Within r2SCAN with half a core hole, an O atom (neighbours Zn at 1.98 Å (which has 4 O), Zn at 2.00 Å (4 O), Zn at 2.03 Å (4 O), Zn at 2.04 Å (4 O)) in amorphous Ga-Zn mixed oxide with a molar Ga-to-Zn ratio of 1:5 (quenched structure 4, no defects, broadening of 1 eV, energy axis shifted so the ZnO peak matches experiment) (remark: not checked against measurements; a learned potential made the glass) is found to have a peak absorption cross section at the oxygen K edge (1st peak out of 3) of 1.44 Mb, a peak absorption cross section at the oxygen K edge (2nd peak out of 3) of 1.27 Mb and a maximum cross-section of the 3rd of 3 peaks in the O K-edge absorption spectrum of 0.50 Mb.
An O atom (neighbours In at 2.15 Å (which has 6 O), In at 2.18 Å (6 O), Zn at 2.20 Å (5 O), In at 2.24 Å (6 O)) in amorphous In-Ga-Zn oxide (In:Ga:Zn = 4:1:1) (defect-free, quenched sample 6, 1 eV broadening, energy scale calibrated to ZnO's measured peak) was studied in r2SCAN with half a core hole (remark: not checked against measurements; a learned potential made the glass), where its peak absorption cross section at the oxygen K edge (1st peak out of 2) equals 1.40 Mb and its peak absorption cross section at the oxygen K edge (2nd peak out of 2) equals 1.03 Mb.
Within LAK with a full core hole on r2SCAN geometries, an O atom (neighbours Ga at 1.85 Å (which has 5 O), Ga at 1.87 Å (5 O), In at 2.21 Å (5 O)) in non-crystalline In–Ga–Zn oxide with [In]:[Ga]:[Zn] = 2:3:1 (quenched structure 8, no defects, broadening of 1 eV, energy axis shifted so the ZnO peak matches experiment) (remark: not checked against measurements; a learned potential made the glass) is found to have a peak absorption cross section at the oxygen K edge (1st peak out of 3) of 0.89 Mb, a peak absorption cross section at the oxygen K edge (2nd peak out of 3) of 1.26 Mb and a maximum cross-section of the 3rd of 3 peaks in the O K-edge absorption spectrum of 0.31 Mb.
Within r2SCAN with a full core hole, an O atom (neighbours Zn at 1.81 Å (which has 3 O), Ga at 1.84 Å (4 O), In at 2.07 Å (4 O); 2.31 Å from the defect) at an O vacancy (charge +2; the missing O was bonded to 2 In and 2 Zn; nearest metals In at 2.4 Å, Zn at 2.4 Å, Zn at 2.5 Å, In at 2.7 Å and Ga at 3.4 Å) in amorphous InGaZnO4 with a low mass density of 5.24 g cm⁻³ (convolved with a 1 eV broadening function, energies calibrated on the observed peak of ZnO) (remark: not checked against measurements; a learned potential made the glass) is found to have a peak absorption cross section at the oxygen K edge (1st peak out of 3) of 0.98 Mb, a peak absorption cross section at the oxygen K edge (2nd peak out of 3) of 1.14 Mb and a maximum cross-section of the 3rd of 3 peaks in the O K-edge absorption spectrum of 0.46 Mb.
An O atom (neighbours Ga at 1.92 Å (which has 4 O), Zn at 2.00 Å (4 O), Zn at 2.01 Å (4 O), Zn at 2.15 Å (4 O); 3.04 Å from the defect) at an O vacancy (charge 0; the missing O was bonded to 2 Ga and 1 Zn; nearest metals Ga at 1.7 Å, Zn at 1.9 Å, Ga at 2.9 Å, Ga at 3.0 Å and Ga at 3.6 Å) in amorphous Ga-Zn mixed oxide with a molar Ga-to-Zn ratio of 1:1 (convolved with a 1 eV broadening function, energies calibrated on the observed peak of ZnO) was studied in LAK with a full core hole on r2SCAN geometries (remark: not checked against measurements; a learned potential made the glass; includes a lasting rearrangement of the glass), where its peak absorption cross section at the oxygen K edge (1st peak out of 3) equals 1.17 Mb, its peak absorption cross section at the oxygen K edge (2nd peak out of 3) equals 1.12 Mb and its maximum cross-section of the 3rd of 3 peaks in the O K-edge absorption spectrum equals 0.45 Mb.
An O atom (neighbours Ga at 1.88 Å (which has 4 O), In at 2.08 Å (5 O), Zn at 2.16 Å (4 O), In at 2.28 Å (6 O); 2.06 Å from the defect) at an O vacancy (charge +2; the missing O was bonded to 1 In, 1 Ga and 1 Zn; nearest metals Zn at 1.8 Å, Ga at 2.0 Å, In at 2.6 Å, In at 3.3 Å and In at 3.4 Å) in non-crystalline In–Ga–Zn oxide with [In]:[Ga]:[Zn] = 3:1:2 (convolved with a 1 eV broadening function, energies calibrated on the observed peak of ZnO) was studied in r2SCAN with a full core hole (remark: not checked against measurements; a learned potential made the glass; the structure isn't a minimum in HSE06), where its peak absorption cross section at the oxygen K edge (1st peak out of 3) equals 1.08 Mb, its peak absorption cross section at the oxygen K edge (2nd peak out of 3) equals 0.66 Mb and its maximum cross-section of the 3rd of 3 peaks in the O K-edge absorption spectrum equals 0.79 Mb.
The mean spectrum of 64 random O atoms in non-crystalline In–Ga–Zn oxide with [In]:[Ga]:[Zn] = 1:1:2 (pristine, broadened by 1 eV, energies aligned to the experimental peak of ZnO) was studied in r2SCAN with half a core hole (remark: not checked against measurements; a learned potential made the glass), where its σ_peak of the O K-edge absorption (single peak) equals 1.00 Mb.
Within r2SCAN with a full core hole, an O atom (neighbours Ga at 1.98 Å (which has 6 O), In at 2.10 Å (6 O), In at 2.14 Å (6 O)) in amorphous In-Ga mixed oxide with a molar In-to-Ga ratio of 2:1 (quenched structure 2, no defects, broadening of 1 eV, energy axis shifted so the ZnO peak matches experiment) (remark: not checked against measurements; a learned potential made the glass) is found to have a peak absorption cross section at the oxygen K edge (1st peak out of 4) of 0.84 Mb, a peak absorption cross section at the oxygen K edge (2nd peak out of 4) of 1.02 Mb, a maximum cross-section of the 3rd of 4 peaks in the O K-edge absorption spectrum of 0.62 Mb and an oxygen K-edge X-ray absorption cross section at peak 4 of 4 of 0.40 Mb.
Within r2SCAN with half a core hole, an O atom (neighbours Zn at 1.89 Å (which has 3 O), Zn at 1.96 Å (4 O), Zn at 2.00 Å (4 O), Zn at 2.10 Å (4 O); 2.46 Å from the defect) at an O vacancy (charge +2; the missing O was bonded to 1 In, 1 Ga and 2 Zn; nearest metals Ga at 1.9 Å, Zn at 2.3 Å, Zn at 2.3 Å, In at 2.8 Å and Zn at 3.4 Å) in non-crystalline In–Ga–Zn oxide with [In]:[Ga]:[Zn] = 1:3:2 (convolved with a 1 eV broadening function, energies calibrated on the observed peak of ZnO) (remark: not checked against measurements; a learned potential made the glass) is found to have a peak absorption cross section at the oxygen K edge (1st peak out of 3) of 0.88 Mb, a peak absorption cross section at the oxygen K edge (2nd peak out of 3) of 1.17 Mb and a maximum cross-section of the 3rd of 3 peaks in the O K-edge absorption spectrum of 0.47 Mb.
An O atom (neighbours Ga at 1.86 Å (which has 4 O), Ga at 1.88 Å (4 O), In at 2.10 Å (6 O); 2.23 Å from the defect) at an O vacancy (charge 0; the missing O was bonded to 3 In and 1 Ga; nearest metals In at 1.7 Å, Ga at 2.1 Å, In at 2.3 Å, In at 2.4 Å and Ga at 3.0 Å) in amorphous In-Ga mixed oxide with a molar In-to-Ga ratio of 1:2 (convolved with a 1 eV broadening function, energies calibrated on the observed peak of ZnO) was studied in r2SCAN with half a core hole (remark: not checked against measurements; a learned potential made the glass), where its peak absorption cross section at the oxygen K edge (1st peak out of 3) equals 0.95 Mb, its peak absorption cross section at the oxygen K edge (2nd peak out of 3) equals 1.17 Mb and its maximum cross-section of the 3rd of 3 peaks in the O K-edge absorption spectrum equals 0.50 Mb.
An O atom (neighbours Ga at 1.82 Å (which has 4 O), Ga at 1.93 Å (5 O), Ga at 1.95 Å (5 O)) in amorphous Ga2O3 (defect-free, quenched sample 8, 1 eV broadening, energy scale calibrated to ZnO's measured peak) was studied in r2SCAN with a full core hole (remark: not checked against measurements; a learned potential made the glass), where its peak absorption cross section at the oxygen K edge (1st peak out of 3) equals 1.14 Mb, its peak absorption cross section at the oxygen K edge (2nd peak out of 3) equals 0.75 Mb and its maximum cross-section of the 3rd of 3 peaks in the O K-edge absorption spectrum equals 0.54 Mb.
Within r2SCAN with a full core hole, an O atom (neighbours Ga at 1.83 Å (which has 4 O), Zn at 1.91 Å (4 O), Ga at 1.91 Å (5 O)) in amorphous Ga-Zn mixed oxide with a molar Ga-to-Zn ratio of 5:1 (quenched structure 3, no defects, broadening of 1 eV, energy axis shifted so the ZnO peak matches experiment) (remark: not checked against measurements; a learned potential made the glass) is found to have a peak absorption cross section at the oxygen K edge (1st peak out of 3) of 1.01 Mb, a peak absorption cross section at the oxygen K edge (2nd peak out of 3) of 0.58 Mb and a maximum cross-section of the 3rd of 3 peaks in the O K-edge absorption spectrum of 0.51 Mb.
An O atom (neighbours Ga at 1.91 Å (which has 5 O), Zn at 1.97 Å (4 O), Ga at 1.98 Å (4 O), In at 2.23 Å (6 O); 2.34 Å from the defect) at an O vacancy (charge 0; the missing O was bonded to 1 In, 2 Ga and 1 Zn; nearest metals In at 1.6 Å, Ga at 1.6 Å, Ga at 2.7 Å, Zn at 3.1 Å and Ga at 3.2 Å) in non-crystalline In–Ga–Zn oxide with [In]:[Ga]:[Zn] = 3:2:1 (convolved with a 1 eV broadening function, energies calibrated on the observed peak of ZnO) was studied in r2SCAN with half a core hole (remark: not checked against measurements; a learned potential made the glass; the structure isn't a minimum in HSE06), where its peak absorption cross section at the oxygen K edge (1st peak out of 2) equals 1.28 Mb and its peak absorption cross section at the oxygen K edge (2nd peak out of 2) equals 1.03 Mb.
Within r2SCAN with a full core hole, an O atom (neighbours Ga at 1.86 Å (which has 4 O), Ga at 1.90 Å (4 O), Ga at 1.92 Å (4 O); 3.82 Å from the defect) at an O vacancy (charge +2; the missing O was bonded to 1 In and 2 Ga; nearest metals In at 1.9 Å, Ga at 2.0 Å, Ga at 2.6 Å, Ga at 2.7 Å and In at 3.3 Å) in amorphous In-Ga mixed oxide with a molar In-to-Ga ratio of 1:5 (convolved with a 1 eV broadening function, energies calibrated on the observed peak of ZnO) (remark: not checked against measurements; a learned potential made the glass; includes a lasting rearrangement of the glass) is found to have a peak absorption cross section at the oxygen K edge (1st peak out of 2) of 1.41 Mb and a peak absorption cross section at the oxygen K edge (2nd peak out of 2) of 0.91 Mb.
An O atom (neighbours Zn at 1.84 Å (which has 4 O), Zn at 1.87 Å (5 O), Zn at 1.93 Å (5 O)) in non-crystalline In–Ga–Zn oxide with [In]:[Ga]:[Zn] = 1:3:6 (quenched structure 8, no defects, broadening of 1 eV, energy axis shifted so the ZnO peak matches experiment) was studied in r2SCAN with half a core hole (remark: not checked against measurements; a learned potential made the glass), where its peak absorption cross section at the oxygen K edge (1st peak out of 3) equals 1.15 Mb, its peak absorption cross section at the oxygen K edge (2nd peak out of 3) equals 0.60 Mb and its maximum cross-section of the 3rd of 3 peaks in the O K-edge absorption spectrum equals 0.59 Mb.
Within r2SCAN with half a core hole, an O atom (of a hydroxyl; neighbours Zn at 1.99 Å (which has 4 O), Zn at 2.13 Å (4 O), Zn at 2.16 Å (5 O); H at 0.987 Å; 0.99 Å from the defect) at interstitial H (charge +1; as a hydroxyl; nearest metals Zn at 2.3 Å, Zn at 2.5 Å, Zn at 2.5 Å, Zn at 2.6 Å and Ga at 2.8 Å) in non-crystalline In–Ga–Zn oxide with [In]:[Ga]:[Zn] = 2:1:3 (convolved with a 1 eV broadening function, energies calibrated on the observed peak of ZnO) (remark: not checked against measurements; a learned potential made the glass) is found to have a peak absorption cross section at the oxygen K edge (1st peak out of 2) of 1.09 Mb and a peak absorption cross section at the oxygen K edge (2nd peak out of 2) of 1.34 Mb.